Ti4Nb4Rh (space group I4/mmm) | rev-vdW-DF2 | electronic density of states near the Fermi level (within about 0.4 eV): 1.369 states/eV per atom
Mg2GaIn3O8 (space group R3m) | DFT-PBEsol | enthalpy of formation: -2.01 eV/atom
ordered Hf0.5Zr0.5PdGe (space group Pmn21) | DFT-PBEsol | bulk modulus: 170 GPa
BaBiS2F (100) (space group P4/nmm), t_film = 10.5 Å | DFT-r2SCAN (remark: doubtful: the gap is so narrow that the bands may be crossed or inverted) | calculated VBM–CBM gap: 0.14 eV